First-principles data

According to optPBE-vdW, LaNi2Ga2 (I4/mmm) (remark: without LO-TO splitting) has a top zone-centre optical mode of 232 1/cm.
At the DFT (PBEsol) level, KNaZn₃O₄ (Cm, #8) (remark: without LO-TO splitting) shows a top zone-centre optical mode of 630 1/cm.
According to SevenNet-l3i5+D3(BJ) (machine-learned potential), ordered CdS₀.₂Se₀.₈ (R3m, #160) (remark: without LO-TO splitting) has a top zone-centre optical mode of 262 1/cm.
At the r2SCAN meta-GGA level, Cs₂MnCl₄Br₂ (I4/mmm, #139) (remark: without LO-TO splitting) shows a top zone-centre optical mode of 337 1/cm.